Simulation summary

YScInN3 in P3m1 / r2SCAN+rVV10 (remark: without LO-TO splitting) / top zone-centre optical mode: 608 1/cm
ordered In1.5Al0.5O3 in R3 / GGA-PBEsol / length of lattice vector a: 5.332 angstrom / c: 14.06 angstrom / crystallographic density Dx: 6.724 g/cm3 / average nearest-neighbor distance: 1.996 angstrom / min. O–1NN distance: 1.918 angstrom / maximum distance from O to its first-shell neighbors: 2.273 angstrom
CuAu-ordered Ga0.5Al0.5N in P-4m2 / GGA-PBE / calculated minimum direct band gap: 2.654 eV
PbO (lead monoxide), sheet, +1.5% in-plane uniaxial strain perpendicular to the shortest lattice vector / GGA-PBEsol / calculated bandgap: 2.65 eV
LaO6Sc2Y in Pm, P = 3 GPa / SCAN (remark: doubtful) / electron band mass: 1.85 m_e
TiRuBi in P-62m, at 2 GPa / GGA-PBEsol / calculated bandgap: 0.00 eV
Ge4Si7Sn3 in Cm, (010) biaxial strain, ε = +3.6% / GFN1-xTB (tight binding) / strain energy: 25.79 meV per atom / mean in-plane stress σ∥ (positive = tensile): 4.463 GPa
LaTe6Y, sheet, isotropic in-plane strain of +3% / rSCAN / workfunction: 5.37 eV
Pd2Pt2SSeTe2 in P3m1, fixed Pd2Ni2SeSTe2 cell / GGA-PBE / electronic density of states near the Fermi level (within about 0.2 eV): 0.488 states/eV per atom
cubic tantalum monocarbide, uniaxially strained by -2% along [111] / rev-vdW-DF2 / calculated bandgap: 0.00 eV
In2Ga2N3As in Cm / GGA-PBE / formation energy: 0.03 eV/atom
B3InN2P2 in Pmm2 / MACE-MPA-0+D3(BJ) (machine-learned potential) (remark: doubtful: it relaxed to a cell whose proportions differ from the given one's by over 8%) / cell volume per atom: 14.7 Å³ per atom